cation-codoped polar orthorhombic HfO₂ containing Sr (3.12% of cation sites) and Mo (3.12% of cation sites), 0 GPa, one Hf₃₀SrMoO₆₄ quasirandom supercell, spatially uniform +P to −P switching, tetragonal pathway by PBEsol (remark: the same calculation in r2SCAN+rVV10 missed its lab check; real films switch at far lower fields) => intrinsic coercive field from the path's steepest slope (forward) 13.4 MV/cm, intrinsic coercive field from the path's steepest slope (backward) 12.2 MV/cm
layered hexagonal phase of AlN containing calcium at 16.7% and titanium at 16.7% of the cation sites, constrained to stay flat, epitaxial constraint: wurtzite-phase (0001), biaxial strain +3%, single quasirandom configuration, Al₃₂Ca₈Ti₈N₄₈ by r²SCAN+rVV10 => volume per cation site 21.40 Å³, c/a ratio 1.318, mean in-plane stress (positive if tensile) -10.0 GPa